Simulation summary

## amorphous In-Ga-Zn oxide (In:Ga:Zn = 5:1:6), O atom (neighbours Zn at 1.97 Å (which has 4 O), Zn at 2.06 Å (5 O), In at 2.09 Å (6 O)), defect-free, quenched sample 3, 1 eV broadening, energy scale calibrated to ZnO's measured peak
r2SCAN with a full core hole results
remark: not checked against measurements; a learned potential made the glass
O K-edge XANES peak height (absolute cross section, peak 1 of 5): 0.88 Mb
X-ray absorption cross-section σ at the 2nd of 5 O K-edge peaks: 0.96 Mb
O K-edge XANES peak cross-section (peak 3 of 5): 0.64 Mb
σ_peak (O K-edge, peak 4 of 5): 0.45 Mb
σ_peak (O K-edge, peak 5 of 5): 0.38 Mb

## InGaZnO4 in the amorphous state, O atom (neighbours Ga at 1.92 Å (which has 5 O), Zn at 1.98 Å (5 O), Zn at 2.02 Å (4 O), In at 2.24 Å (6 O)), quenched sample #7, defects: none, rearranged to lower energy, broadening: 1 eV, energy calibration: measured ZnO peak
r2SCAN with half a core hole results
remark: not checked against measurements; a learned potential made the glass
O K-edge XANES peak height (absolute cross section, peak 1 of 3): 1.37 Mb
X-ray absorption cross-section σ at the 2nd of 3 O K-edge peaks: 0.66 Mb
O K-edge XANES peak cross-section (peak 3 of 3): 0.92 Mb

## non-crystalline In–Ga–Zn oxide with [In]:[Ga]:[Zn] = 1:3:2, O atom (neighbours Ga at 1.83 Å (which has 4 O), Ga at 1.89 Å (4 O), Zn at 2.01 Å (4 O)), defect-free, melt-quenched sample 4, broadened by 1 eV, energy scale aligned to the experimental peak of ZnO
r2SCAN with half a core hole results
remark: not checked against measurements; a learned potential made the glass
O K-edge XANES peak height (absolute cross section, peak 1 of 2): 1.34 Mb
X-ray absorption cross-section σ at the 2nd of 2 O K-edge peaks: 0.44 Mb

## amorphous In-Ga-Zn oxide (In:Ga:Zn = 3:1:2), O atom (of a hydroxyl; neighbours Zn at 2.07 Å (which has 4 O), In at 2.12 Å (5 O); H at 0.981 Å; 0.98 Å from the defect) at interstitial H (charge +1; as a hydroxyl; nearest metals Zn at 2.4 Å, In at 2.7 Å, In at 2.7 Å, In at 2.7 Å and Ga at 3.4 Å), 1 eV broadening, energy scale calibrated to ZnO's measured peak
r2SCAN with half a core hole results
remark: not checked against measurements; a learned potential made the glass
X-ray absorption cross section at the single peak of the oxygen K edge: 1.49 Mb

## non-crystalline In-Ga oxide of metal composition In:Ga = 1:1, O atom (neighbours Ga at 1.88 Å (which has 5 O), In at 2.14 Å (6 O), In at 2.35 Å (6 O), In at 2.50 Å (6 O)), quenched sample #2, defects: none, rearranged to lower energy, broadening: 1 eV, energy calibration: measured ZnO peak
r2SCAN with half a core hole results
remark: not checked against measurements; a learned potential made the glass
O K-edge XANES peak height (absolute cross section, peak 1 of 3): 1.41 Mb
X-ray absorption cross-section σ at the 2nd of 3 O K-edge peaks: 1.04 Mb
O K-edge XANES peak cross-section (peak 3 of 3): 0.47 Mb

## amorphous In-Ga oxide (In:Ga = 3:1), O atom (neighbours Ga at 1.83 Å (which has 4 O), Ga at 1.87 Å (4 O), In at 2.27 Å (6 O); 2.13 Å from the defect) at an O vacancy (charge +2; the missing O was bonded to 1 In and 2 Ga; nearest metals Ga at 2.0 Å, Ga at 2.1 Å, In at 2.2 Å, Ga at 3.2 Å and In at 3.2 Å), 1 eV broadening, energy scale calibrated to ZnO's measured peak
r2SCAN with a full core hole results
remark: not checked against measurements; a learned potential made the glass
O K-edge XANES peak height (absolute cross section, peak 1 of 2): 1.11 Mb
X-ray absorption cross-section σ at the 2nd of 2 O K-edge peaks: 0.66 Mb

## non-crystalline In–Ga–Zn oxide with [In]:[Ga]:[Zn] = 10:1:1, O atom (neighbours Ga at 1.88 Å (which has 4 O), In at 2.09 Å (5 O), In at 2.18 Å (5 O), In at 2.58 Å (6 O); 2.48 Å from the defect) at an O vacancy (charge +2; the missing O was bonded to 3 In; nearest metals In at 2.3 Å, In at 2.3 Å, In at 2.5 Å, In at 3.1 Å and In at 3.2 Å), spectral broadening 1 eV, measured ZnO peak used as the energy calibration standard
r2SCAN with a full core hole results
remark: not checked against measurements; a learned potential made the glass
O K-edge XANES peak height (absolute cross section, peak 1 of 3): 0.90 Mb
X-ray absorption cross-section σ at the 2nd of 3 O K-edge peaks: 0.89 Mb
O K-edge XANES peak cross-section (peak 3 of 3): 0.37 Mb

## non-crystalline In–Ga–Zn oxide with [In]:[Ga]:[Zn] = 4:2:3, mean spectrum of 8 random O atoms, defect-free, melt-quenched sample 1, broadened by 1 eV, energy scale aligned to the experimental peak of ZnO
r2SCAN with a full core hole results
remark: not checked against measurements; a learned potential made the glass
O K-edge XANES peak height (absolute cross section, peak 1 of 2): 0.94 Mb
X-ray absorption cross-section σ at the 2nd of 2 O K-edge peaks: 0.70 Mb

## amorphous In-Ga-Zn oxide (In:Ga:Zn = 2:1:2), O atom (neighbours Ga at 1.88 Å (which has 4 O), Ga at 1.89 Å (4 O), Zn at 1.99 Å (4 O)), defect-free, quenched sample 1, 1 eV broadening, energy scale calibrated to ZnO's measured peak
r2SCAN with half a core hole results
remark: not checked against measurements; a learned potential made the glass
O K-edge XANES peak height (absolute cross section, peak 1 of 3): 1.31 Mb
X-ray absorption cross-section σ at the 2nd of 3 O K-edge peaks: 1.40 Mb
O K-edge XANES peak cross-section (peak 3 of 3): 0.48 Mb

## In2O3 in the amorphous state, O atom (neighbours In at 2.08 Å (which has 6 O), In at 2.15 Å (5 O), In at 2.16 Å (5 O), In at 2.26 Å (6 O)), defect-free, melt-quenched sample 1, broadened by 1 eV, energy scale aligned to the experimental peak of ZnO
r2SCAN with half a core hole results
remark: not checked against measurements; a learned potential made the glass
O K-edge XANES peak height (absolute cross section, peak 1 of 2): 1.03 Mb
X-ray absorption cross-section σ at the 2nd of 2 O K-edge peaks: 1.18 Mb

## non-crystalline In–Ga–Zn oxide with [In]:[Ga]:[Zn] = 5:1:3, O atom (neighbours Ga at 1.86 Å (which has 4 O), Zn at 1.90 Å (4 O), Zn at 1.94 Å (4 O)), defect-free, melt-quenched sample 2, broadened by 1 eV, energy scale aligned to the experimental peak of ZnO
r2SCAN with half a core hole results
remark: not checked against measurements; a learned potential made the glass
O K-edge XANES peak height (absolute cross section, peak 1 of 3): 0.94 Mb
X-ray absorption cross-section σ at the 2nd of 3 O K-edge peaks: 1.18 Mb
O K-edge XANES peak cross-section (peak 3 of 3): 0.49 Mb

## non-crystalline In–Ga–Zn oxide with [In]:[Ga]:[Zn] = 2:2:1, O atom (of a hydroxyl; neighbours Ga at 1.86 Å (which has 4 O), Ga at 1.92 Å (6 O); H at 0.996 Å; 1.0 Å from the defect) at interstitial H (charge +1; as a hydroxyl; nearest metals Ga at 2.3 Å, Ga at 2.4 Å, Ga at 2.6 Å, Zn at 2.7 Å and In at 2.7 Å), spectral broadening 1 eV, measured ZnO peak used as the energy calibration standard
r2SCAN with half a core hole results
remark: not checked against measurements; a learned potential made the glass
O K-edge XANES peak height (absolute cross section, peak 1 of 2): 0.98 Mb
X-ray absorption cross-section σ at the 2nd of 2 O K-edge peaks: 1.55 Mb

## non-crystalline In–Ga–Zn oxide with [In]:[Ga]:[Zn] = 3:1:1, O atom (of a hydroxyl; neighbours In at 2.14 Å (which has 6 O), In at 2.34 Å (6 O), In at 2.43 Å (5 O); H at 0.969 Å; 0.97 Å from the defect) at interstitial H (charge +1; as a hydroxyl; nearest metals In at 2.5 Å, In at 2.8 Å, In at 2.9 Å, In at 3.1 Å and In at 3.1 Å), spectral broadening 1 eV, measured ZnO peak used as the energy calibration standard
r2SCAN with a full core hole results
remark: not checked against measurements; a learned potential made the glass
O K-edge XANES peak height (absolute cross section, peak 1 of 3): 1.34 Mb
X-ray absorption cross-section σ at the 2nd of 3 O K-edge peaks: 0.77 Mb
O K-edge XANES peak cross-section (peak 3 of 3): 0.50 Mb

## Ga2O3 in the amorphous state, O atom (neighbours Ga at 1.88 Å (which has 4 O), Ga at 1.88 Å (4 O), Ga at 1.96 Å (5 O)), defect-free, melt-quenched sample 2, broadened by 1 eV, energy scale aligned to the experimental peak of ZnO
r2SCAN with half a core hole results
remark: not checked against measurements; a learned potential made the glass
O K-edge XANES peak height (absolute cross section, peak 1 of 3): 1.11 Mb
X-ray absorption cross-section σ at the 2nd of 3 O K-edge peaks: 1.37 Mb
O K-edge XANES peak cross-section (peak 3 of 3): 0.37 Mb

## amorphous In-Ga-Zn oxide (In:Ga:Zn = 1:2:1), O atom (neighbours Ga at 1.81 Å (which has 4 O), In at 2.10 Å (5 O), In at 2.19 Å (6 O); 2.87 Å from the defect) at an O vacancy (charge +2; the missing O was bonded to 1 In, 1 Ga and 1 Zn; nearest metals Zn at 2.1 Å, Ga at 2.7 Å, In at 2.9 Å, Zn at 3.4 Å and Ga at 3.5 Å), 1 eV broadening, energy scale calibrated to ZnO's measured peak
r2SCAN with half a core hole results
remark: not checked against measurements; a learned potential made the glass; includes a lasting rearrangement of the glass
O K-edge XANES peak height (absolute cross section, peak 1 of 3): 1.07 Mb
X-ray absorption cross-section σ at the 2nd of 3 O K-edge peaks: 1.13 Mb
O K-edge XANES peak cross-section (peak 3 of 3): 0.43 Mb

## non-crystalline In–Ga–Zn oxide with [In]:[Ga]:[Zn] = 2:1:1, O atom (neighbours In at 2.07 Å (which has 5 O), In at 2.15 Å (6 O), In at 2.17 Å (5 O)), defect-free, melt-quenched sample 2, broadened by 1 eV, energy scale aligned to the experimental peak of ZnO
r2SCAN with half a core hole results
remark: not checked against measurements; a learned potential made the glass
O K-edge XANES peak height (absolute cross section, peak 1 of 3): 1.01 Mb
X-ray absorption cross-section σ at the 2nd of 3 O K-edge peaks: 1.05 Mb
O K-edge XANES peak cross-section (peak 3 of 3): 0.46 Mb

## non-crystalline In–Ga–Zn oxide with [In]:[Ga]:[Zn] = 1:1:2, O atom (of a hydroxyl; neighbours Zn at 1.93 Å (which has 4 O), Zn at 2.05 Å (5 O), Zn at 2.06 Å (4 O); H at 0.984 Å; 0.98 Å from the defect) at interstitial H (charge +1; as a hydroxyl; nearest metals Zn at 2.3 Å, Zn at 2.6 Å, Zn at 2.6 Å, In at 2.7 Å and In at 2.8 Å), spectral broadening 1 eV, measured ZnO peak used as the energy calibration standard
r2SCAN with half a core hole results
remark: not checked against measurements; a learned potential made the glass
O K-edge XANES peak height (absolute cross section, peak 1 of 2): 0.89 Mb
X-ray absorption cross-section σ at the 2nd of 2 O K-edge peaks: 1.34 Mb

## amorphous In-Ga-Zn oxide (In:Ga:Zn = 1:1:4), O atom (of a hydroxyl; neighbours Zn at 1.96 Å (which has 4 O), Zn at 2.01 Å (4 O), In at 2.36 Å (5 O); H at 0.980 Å; 0.98 Å from the defect) at interstitial H (charge +1; as a hydroxyl; nearest metals Zn at 2.3 Å, Zn at 2.4 Å, Zn at 2.5 Å, Zn at 2.6 Å and In at 2.7 Å), 1 eV broadening, energy scale calibrated to ZnO's measured peak
LAK with a full core hole on r2SCAN geometries results
remark: not checked against measurements; a learned potential made the glass
O K-edge XANES peak height (absolute cross section, peak 1 of 2): 1.42 Mb
X-ray absorption cross-section σ at the 2nd of 2 O K-edge peaks: 0.43 Mb

## non-crystalline In–Ga–Zn oxide with [In]:[Ga]:[Zn] = 4:1:1, mean spectrum of 8 random O atoms, defect-free, melt-quenched sample 2, broadened by 1 eV, energy scale aligned to the experimental peak of ZnO
LAK with a full core hole on r2SCAN geometries results
remark: not checked against measurements; a learned potential made the glass
O K-edge XANES peak height (absolute cross section, peak 1 of 2): 0.92 Mb
X-ray absorption cross-section σ at the 2nd of 2 O K-edge peaks: 0.79 Mb